Relaxed structures from a DFT study of atomic H adsorbed on Si-terminated CoSi2(111) precovered with 9.0 Cl per nm²

They can include metastable forms and reference structures, such as a clean host or a free molecule. Learned potentials proposed many of the starting structures, and made any amorphous part.

A slab (Cl10Co36HSi72), relaxed in rev-vdW-DF2 with the first 54 atoms held:
119
Lattice="11.3475 0 0 -5.6737 9.8272 0 0 0 27.5" pbc="T T F"
Si 0 2.184 6
Si 3.783 2.184 6
Si 7.565 2.184 6
Si -1.891 5.46 6
Si 1.891 5.46 6
Si 5.674 5.46 6
Si -3.782 8.735 6
Si 0 8.735 6
Si 3.783 8.735 6
Co 1.891 1.092 6.772
Co 5.674 1.092 6.772
Co 9.456 1.092 6.772
Co 0 4.368 6.772
Co 3.783 4.368 6.772
Co 7.565 4.368 6.772
Co -1.891 7.643 6.772
Co 1.891 7.643 6.772
Co 5.674 7.643 6.772
Si 0 0 7.544
Si 3.783 0 7.544
Si 7.565 0 7.544
Si -1.891 3.276 7.544
Si 1.891 3.276 7.544
Si 5.674 3.276 7.544
Si -3.783 6.552 7.544
Si 0 6.552 7.544
Si 3.783 6.552 7.544
Si 1.891 1.092 9.088
Si 5.674 1.092 9.088
Si 9.456 1.092 9.088
Si 0 4.368 9.088
Si 3.783 4.368 9.088
Si 7.565 4.368 9.088
Si -1.891 7.643 9.088
Si 1.891 7.643 9.088
Si 5.674 7.643 9.088
Co 0 0 9.861
Co 3.783 0 9.861
Co 7.565 0 9.861
Co -1.891 3.276 9.861
Co 1.891 3.276 9.861
Co 5.674 3.276 9.861
Co -3.783 6.552 9.861
Co 0 6.552 9.861
Co 3.783 6.552 9.861
Si 0 2.184 10.633
Si 3.783 2.184 10.633
Si 7.565 2.184 10.633
Si -1.891 5.46 10.633
Si 1.891 5.46 10.633
Si 5.674 5.46 10.633
Si -3.782 8.735 10.633
Si 0 8.735 10.633
Si 3.783 8.735 10.633
Si -1.888 3.269 12.135
Si 1.868 3.26 12.144
Si 5.661 3.264 12.126
Si 3.774 6.537 12.14
Si 7.574 6.526 12.138
Si -1.903 9.787 12.144
Si 1.89 9.804 12.132
Si 5.682 9.799 12.143
Si -0.016 6.521 12.156
Co -0.024 2.166 13.025
Co 3.747 2.154 12.99
Co 7.541 2.164 12.992
Co 1.864 5.446 13.004
Co 5.649 5.433 13.006
Co -0.014 8.702 12.997
Co 3.757 8.703 13.007
Co -1.898 5.436 13.065
Co -3.777 8.684 13.053
Si 1.873 1.058 13.526
Si 5.657 1.088 13.494
Si 9.446 1.067 13.502
Si 3.761 4.357 13.52
Si 7.55 4.355 13.519
Si 5.663 7.629 13.537
Si 0.015 4.346 13.624
Si -1.867 7.626 13.626
Si 1.891 7.628 13.574
Si 4.5 2.589 15.215
Si 8.278 2.57 15.225
Si 0.69 9.194 15.174
Si 0.727 2.546 15.301
Si -1.164 5.837 15.305
Si 6.359 5.837 15.277
Si 2.556 5.864 15.267
Si -3.032 9.075 15.338
Si 4.451 9.084 15.317
Co 2.64 1.453 15.566
Co 6.399 1.518 15.581
Co 10.191 1.462 15.56
Co 4.468 4.782 15.597
Co 8.282 4.767 15.593
Co 6.392 8.034 15.617
Co 2.516 8.067 15.749
Co 0.719 4.682 15.81
Co -1.078 8.024 15.856
Si 0.734 0.387 16.589
Si 4.509 0.484 16.601
Si 8.291 0.473 16.608
Si -1.27 3.577 16.6
Si 2.708 3.568 16.599
Si 6.396 3.679 16.599
Si -3.119 6.901 16.63
Si 4.483 6.931 16.626
Si 0.909 7.612 17.296
H -0.849 7.707 17.335
Cl 0.779 5.575 17.898
Cl 8.509 0.682 18.644
Cl 0.714 0.376 18.653
Cl 4.345 0.549 18.653
Cl 2.801 3.427 18.663
Cl -1.385 3.543 18.665
Cl 6.358 3.683 18.661
Cl -3.141 6.879 18.7
Cl 4.454 6.909 18.695
Cl 0.9 8.195 19.293

A slab (Cl10Co36HSi72), relaxed in rev-vdW-DF2 with the first 54 atoms held:
119
Lattice="11.3475 0 0 -5.6737 9.8272 0 0 0 27.5" pbc="T T F"
Si 0 2.184 6
Si 3.783 2.184 6
Si 7.565 2.184 6
Si -1.891 5.46 6
Si 1.891 5.46 6
Si 5.674 5.46 6
Si -3.782 8.735 6
Si 0 8.735 6
Si 3.783 8.735 6
Co 1.891 1.092 6.772
Co 5.674 1.092 6.772
Co 9.456 1.092 6.772
Co 0 4.368 6.772
Co 3.783 4.368 6.772
Co 7.565 4.368 6.772
Co -1.891 7.643 6.772
Co 1.891 7.643 6.772
Co 5.674 7.643 6.772
Si 0 0 7.544
Si 3.783 0 7.544
Si 7.565 0 7.544
Si -1.891 3.276 7.544
Si 1.891 3.276 7.544
Si 5.674 3.276 7.544
Si -3.783 6.552 7.544
Si 0 6.552 7.544
Si 3.783 6.552 7.544
Si 1.891 1.092 9.088
Si 5.674 1.092 9.088
Si 9.456 1.092 9.088
Si 0 4.368 9.088
Si 3.783 4.368 9.088
Si 7.565 4.368 9.088
Si -1.891 7.643 9.088
Si 1.891 7.643 9.088
Si 5.674 7.643 9.088
Co 0 0 9.861
Co 3.783 0 9.861
Co 7.565 0 9.861
Co -1.891 3.276 9.861
Co 1.891 3.276 9.861
Co 5.674 3.276 9.861
Co -3.783 6.552 9.861
Co 0 6.552 9.861
Co 3.783 6.552 9.861
Si 0 2.184 10.633
Si 3.783 2.184 10.633
Si 7.565 2.184 10.633
Si -1.891 5.46 10.633
Si 1.891 5.46 10.633
Si 5.674 5.46 10.633
Si -3.782 8.735 10.633
Si 0 8.735 10.633
Si 3.783 8.735 10.633
Si -1.886 3.266 12.134
Si 1.879 3.261 12.145
Si 5.664 3.261 12.132
Si 3.778 6.534 12.139
Si 7.575 6.526 12.134
Si -1.902 9.797 12.132
Si 1.883 9.802 12.136
Si 5.674 9.802 12.136
Si -0.008 6.528 12.15
Co -0.018 2.166 13.025
Co 3.763 2.156 13.013
Co 7.541 2.16 13.013
Co 1.87 5.444 13.015
Co 5.658 5.433 13.005
Co -3.792 8.693 13.023
Co -0.022 8.72 13.024
Co 3.755 8.703 13.012
Co -1.89 5.431 13.051
Si 1.879 1.063 13.517
Si 5.66 1.097 13.534
Si 9.453 1.068 13.497
Si 3.772 4.361 13.53
Si 7.561 4.361 13.518
Si 5.664 7.625 13.534
Si 0.014 4.348 13.619
Si -1.885 7.622 13.577
Si 1.887 7.624 13.572
Si 4.522 2.589 15.235
Si 8.296 2.582 15.222
Si 0.732 9.193 15.155
Si 0.74 2.557 15.301
Si -1.132 5.887 15.308
Si 2.592 5.874 15.28
Si 6.402 5.863 15.277
Si -3.049 9.097 15.283
Si 4.49 9.096 15.282
Co 2.656 1.472 15.556
Co 10.203 1.475 15.55
Co 4.514 4.786 15.595
Co 8.321 4.777 15.583
Co 6.41 8.043 15.608
Co 6.433 1.514 15.744
Co -1.085 8.09 15.694
Co 2.564 8.082 15.709
Co 0.74 4.694 15.787
Si 0.747 0.396 16.586
Si 4.462 0.421 16.622
Si 8.372 0.446 16.625
Si -1.246 3.594 16.593
Si 2.723 3.595 16.591
Si 6.431 3.741 16.606
Si 4.509 6.948 16.624
Si -3.032 6.951 16.622
H 6.277 1.284 17.209
Si 0.759 7.641 17.152
Cl 0.751 5.627 17.859
Cl 0.709 0.393 18.647
Cl 4.146 0.543 18.659
Cl 8.62 0.61 18.663
Cl -1.354 3.531 18.658
Cl 2.808 3.504 18.656
Cl 6.401 3.749 18.672
Cl -3.041 6.915 18.688
Cl 4.462 6.922 18.691
Cl 0.746 8.296 19.126

A slab (Cl10Co36HSi72), relaxed in rev-vdW-DF2 with the first 54 atoms held:
119
Lattice="11.3475 0 0 -5.6737 9.8272 0 0 0 27.5" pbc="T T F"
Si 0 2.184 6
Si 3.783 2.184 6
Si 7.565 2.184 6
Si -1.891 5.46 6
Si 1.891 5.46 6
Si 5.674 5.46 6
Si -3.782 8.735 6
Si 0 8.735 6
Si 3.783 8.735 6
Co 1.891 1.092 6.772
Co 5.674 1.092 6.772
Co 9.456 1.092 6.772
Co 0 4.368 6.772
Co 3.783 4.368 6.772
Co 7.565 4.368 6.772
Co -1.891 7.643 6.772
Co 1.891 7.643 6.772
Co 5.674 7.643 6.772
Si 0 0 7.544
Si 3.783 0 7.544
Si 7.565 0 7.544
Si -1.891 3.276 7.544
Si 1.891 3.276 7.544
Si 5.674 3.276 7.544
Si -3.783 6.552 7.544
Si 0 6.552 7.544
Si 3.783 6.552 7.544
Si 1.891 1.092 9.088
Si 5.674 1.092 9.088
Si 9.456 1.092 9.088
Si 0 4.368 9.088
Si 3.783 4.368 9.088
Si 7.565 4.368 9.088
Si -1.891 7.643 9.088
Si 1.891 7.643 9.088
Si 5.674 7.643 9.088
Co 0 0 9.861
Co 3.783 0 9.861
Co 7.565 0 9.861
Co -1.891 3.276 9.861
Co 1.891 3.276 9.861
Co 5.674 3.276 9.861
Co -3.783 6.552 9.861
Co 0 6.552 9.861
Co 3.783 6.552 9.861
Si 0 2.184 10.633
Si 3.783 2.184 10.633
Si 7.565 2.184 10.633
Si -1.891 5.46 10.633
Si 1.891 5.46 10.633
Si 5.674 5.46 10.633
Si -3.782 8.735 10.633
Si 0 8.735 10.633
Si 3.783 8.735 10.633
Si 1.875 3.263 12.138
Si 5.668 3.27 12.128
Si 9.461 3.264 12.13
Si -0.006 6.527 12.146
Si 3.778 6.537 12.138
Si 7.57 6.527 12.141
Si -1.902 9.797 12.137
Si 1.894 9.801 12.134
Si 5.672 9.794 12.144
Co -0.019 2.162 13.016
Co 3.755 2.161 12.997
Co 7.551 2.168 12.997
Co -1.89 5.433 13.044
Co 1.87 5.444 13.014
Co 5.657 5.443 13.023
Co -0.017 8.713 13.015
Co 3.765 8.697 13.038
Co -3.797 8.687 13.054
Si 1.881 1.066 13.512
Si 5.664 1.101 13.503
Si 9.45 1.069 13.507
Si 3.772 4.359 13.524
Si 7.562 4.36 13.524
Si 0.011 4.343 13.603
Si -1.876 7.623 13.575
Si 1.883 7.628 13.571
Si 5.667 7.624 13.576
Si 4.527 2.598 15.234
Si 8.308 2.587 15.229
Si 0.743 9.221 15.171
Si 0.744 2.559 15.273
Si 6.405 5.843 15.281
Si -1.113 5.882 15.281
Si 2.574 5.868 15.252
Si -3.013 9.111 15.293
Si 4.483 9.101 15.299
Co 2.658 1.474 15.55
Co 6.429 1.54 15.588
Co 10.216 1.47 15.557
Co 4.504 4.801 15.593
Co 8.332 4.792 15.585
Co -1.071 8.082 15.686
Co 2.568 8.072 15.709
Co 0.745 4.686 15.771
Co 6.44 8.044 15.76
Si 0.761 0.438 16.594
Si 4.541 0.466 16.601
Si 8.322 0.477 16.613
Si -1.239 3.593 16.594
Si 2.727 3.589 16.592
Si 6.436 3.699 16.602
Si -2.97 6.933 16.629
Si 4.451 6.919 16.634
Si 0.761 7.642 17.16
H 6.306 7.914 17.229
Cl 0.755 5.615 17.836
Cl 4.29 0.619 18.637
Cl 0.744 0.483 18.66
Cl 8.548 0.635 18.652
Cl -1.347 3.524 18.659
Cl 2.801 3.504 18.657
Cl 6.399 3.729 18.664
Cl -2.922 6.901 18.7
Cl 4.366 6.877 18.708
Cl 0.755 8.244 19.152
